Cs3HSe (space group Pmmn) | r2SCAN+rVV10 | mean electron mass 0.99 m_e
barium sulfide (BaS) (space group P6_3/mmc) | r2SCAN+rVV10 | mean electron mass 0.59 m_e